Computed values

According to PET-OMat-S (machine-learned potential), intermetallic Mn8CoNi3Al4 (space group #215) has a θ_D from elastic constants of 487.0 K.
According to PBEsol, Au3Ag2In2 (space group P-1) (remark: doubtful: it relaxed to a cell whose proportions differ from the given one's by over 8%) has a θ_D from elastic constants of 148.3 K.
According to SevenNet-0 (machine-learned potential), Cs2BrClF12 (space group #148) has a θ_D from elastic constants of 164.5 K.
According to SevenNet-0 (machine-learned potential), intermetallic PtAg4Cu3 (space group #47) has a θ_D from elastic constants of 213.5 K.
According to PBEsol, intermetallic Ag8In2Sn (space group #12) has a θ_D from elastic constants of 203.5 K.
At the MACE-MPA-0 (machine-learned potential) level, Ge8Sn4SeSTe10 (space group Cm) shows a θ_D from elastic constants of 159.5 K.
At the PBEsol level, Pb3SSe2 (space group #15) shows a θ_D from elastic constants of 212.7 K.
At the PBEsol level, intermetallic MgIn2Ga (space group #119) shows a θ_D from elastic constants of 151.3 K.
According to MACE-MPA-0 (machine-learned potential), Cu2SiSeTe2 (space group #36) has a θ_D from elastic constants of 204.5 K.
At the MACE-MPA-0 (machine-learned potential) level, the tantalum chromium tungsten nitride Ta2CrWN2 (space group #99) shows a θ_D from elastic constants of 404.6 K.
At the PET-OMat-S (machine-learned potential) level, intermetallic LaGd5PtMg2 (space group #38) shows a θ_D from elastic constants of 163.4 K.
At the optB88-vdW level, ZnGeSbP (space group #24) shows a θ_D from elastic constants of 287.8 K.
At the PET-OMAD-S (machine-learned potential) level, Ba4CuAu2Zn (space group Cm) shows a θ_D from elastic constants of 131.5 K.
At the r2SCAN level, intermetallic Y3NiZn2 (space group #10) shows a θ_D from elastic constants of 296.9 K.
At the r2SCAN level, ZrSi2 (space group P21/m) shows a θ_D from elastic constants of 579.9 K. Experimentally, ZrSi2 (Cmcm) has a Debye temperature of 678 K.
According to PBEsol, NbWMo2C2 (space group P21) has a θ_D from elastic constants of 553.2 K.
According to r2SCAN, CsRbK2Pt2Te4 (space group C2) has a θ_D from elastic constants of 128.6 K.
According to PBEsol, Mg2Zn3S3Te2 (space group R3m) has a θ_D from elastic constants of 264.2 K.
At the rigid-ion Morse (force field) level, the barium strontium titanium oxide Ba2Sr4TiO8 (space group #139) shows a θ_D from elastic constants of 351.9 K.
According to SevenNet-0 (machine-learned potential), Ba3In2P4 (space group C2/m) has a θ_D from elastic constants of 182.6 K.
According to r2SCAN, the niobium tungsten germanide Nb2WGe6 (space group #21) has a θ_D from elastic constants of 471.5 K.
According to PBEsol, the niobium platinum germanide NbPtGe (space group #62) has a θ_D from elastic constants of 303.6 K.
According to PBEsol, intermetallic LaFeAl4 (space group #51) has a θ_D from elastic constants of 449.9 K.
At the PBEsol level, the scandium niobium oxide ScNb2O6 (space group #14) shows a θ_D from elastic constants of 612.9 K.
According to r2SCAN, intermetallic HfFe4Ni (space group #216) has a θ_D from elastic constants of 404.3 K.
According to PBEsol, Sr2SiO4 (space group #11) has a θ_D from elastic constants of 335.3 K.
At the PET-OMat-S (machine-learned potential) level, intermetallic HfV (space group #221) shows a θ_D from elastic constants of 210.2 K.
According to PBEsol, NiSiO3 (space group #15) has a θ_D from elastic constants of 551.3 K.
At the PET-OMat-S (machine-learned potential) level, the copper silver antimonide Cu3AgSb4 (space group #8) shows a θ_D from elastic constants of 191.0 K.
At the PBEsol level, intermetallic Hf2MoPd (space group #123) shows a θ_D from elastic constants of 282.5 K.
According to rigid-ion Morse (force field), the barium calcium zinc oxide BaCaZn4O6 (space group #12) has a θ_D from elastic constants of 435.8 K.
According to PBEsol, Mo2CSi (space group #187) has a θ_D from elastic constants of 645.7 K.